Calculated properties

tetragonal In4Pt4Pd5 (I4/m) was studied in r2SCAN, where its ⟨V_Bader⟩(Pd) equals 16.5 Å^3, its ⟨V_Bader⟩(Pt) equals 18.4 Å^3 and its ⟨V_Bader⟩(In) equals 14.4 Å^3.
orthorhombic PdTi2C (Cmcm) was studied in r2SCAN, where its ⟨V_Bader⟩(Ti) equals 9.5 Å^3, its ⟨V_Bader⟩(Pd) equals 20.4 Å^3 and its ⟨V_Bader⟩(C) equals 12.9 Å^3.
cubic HgCsBr3 (Pm-3m) was studied in r²SCAN+rVV10, where its ⟨V_Bader⟩(Cs) equals 39.9 Å^3, its ⟨V_Bader⟩(Hg) equals 20.5 Å^3 and its ⟨V_Bader⟩(Br) equals 36.9 Å^3.
Within r²SCAN+rVV10, tetragonal Ag3NaCl4 (I-42m) is found to have a ⟨V_Bader⟩(Na) of 9.7 Å^3, a ⟨V_Bader⟩(Ag) of 20.8 Å^3 and a ⟨V_Bader⟩(Cl) of 26.8 Å^3.
Within r2SCAN, tetragonal Pt4Pd4Sb (I4/mmm) is found to have a ⟨V_Bader⟩(Pd) of 14.5 Å^3, a ⟨V_Bader⟩(Pt) of 16.6 Å^3 and a ⟨V_Bader⟩(Sb) of 15.3 Å^3.
monoclinic Rh2RuNiLa8 (P2/m) was studied in r2SCAN, where its ⟨V_Bader⟩(La) equals 31.7 Å^3, its ⟨V_Bader⟩(Ni) equals 30.6 Å^3, its ⟨V_Bader⟩(Ru) equals 35.9 Å^3 and its ⟨V_Bader⟩(Rh) equals 35.4 Å^3.
orthorhombic PuCdCsTe3 (Cmcm) was studied in r²SCAN+rVV10, where its ⟨V_Bader⟩(Cs) equals 39.6 Å^3, its ⟨V_Bader⟩(Cd) equals 22.6 Å^3, its ⟨V_Bader⟩(Pu) equals 23.2 Å^3 and its ⟨V_Bader⟩(Te) equals 47.3 Å^3.
Within r2SCAN, monoclinic GaPtSr2N (P21/m) is found to have a ⟨V_Bader⟩(Sr) of 19.6 Å^3, a ⟨V_Bader⟩(Pt) of 37.8 Å^3, a ⟨V_Bader⟩(Ga) of 17.2 Å^3 and a ⟨V_Bader⟩(N) of 19.5 Å^3.
Within r2SCAN, Pd2PtZn6 (C2/c) is found to have a ⟨V_Bader⟩(Pd) of 17.3 Å^3, a ⟨V_Bader⟩(Pt) of 19.8 Å^3 and a ⟨V_Bader⟩(Zn) of 12.0 Å^3.
SrUO3 (Pnma) was studied in r²SCAN+U, where its ⟨V_Bader⟩(Sr) equals 17.2 Å^3, its ⟨V_Bader⟩(U) equals 17.1 Å^3 and its ⟨V_Bader⟩(O) equals 15.5 Å^3.
Within r²SCAN+U, Sr3Mn2AlO9 (P-3m1) is found to have a ⟨V_Bader⟩(Sr) of 14.6 Å^3, a ⟨V_Bader⟩(Mn) of 6.5 Å^3, a ⟨V_Bader⟩(Al) of 3.2 Å^3 and a ⟨V_Bader⟩(O) of 11.7 Å^3.
Within r2SCAN, MgSn (C2/m) is found to have a ⟨V_Bader⟩(Mg) of 7.8 Å^3 and a ⟨V_Bader⟩(Sn) of 39.9 Å^3.
Within r2SCAN, Rh4ZnIn3 (P4/mmm) is found to have a ⟨V_Bader⟩(Rh) of 17.6 Å^3, a ⟨V_Bader⟩(Zn) of 11.2 Å^3 and a ⟨V_Bader⟩(In) of 14.6 Å^3.
monoclinic Rb3HIBr (C2/m) was studied in r²SCAN+rVV10, where its ⟨V_Bader⟩(Rb) equals 30.6 Å^3, its ⟨V_Bader⟩(H) equals 24.0 Å^3, its ⟨V_Bader⟩(I) equals 62.0 Å^3 and its ⟨V_Bader⟩(Br) equals 48.8 Å^3.
Within r²SCAN+rVV10, tetragonal SnAlKS4 (I-4) is found to have a ⟨V_Bader⟩(K) of 20.4 Å^3, a ⟨V_Bader⟩(Al) of 5.8 Å^3, a ⟨V_Bader⟩(Sn) of 18.1 Å^3 and a ⟨V_Bader⟩(S) of 35.7 Å^3.
orthorhombic CoVB (Pmma) was studied in r2SCAN, where its ⟨V_Bader⟩(V) equals 8.6 Å^3, its ⟨V_Bader⟩(Co) equals 10.9 Å^3 and its ⟨V_Bader⟩(B) equals 8.8 Å^3.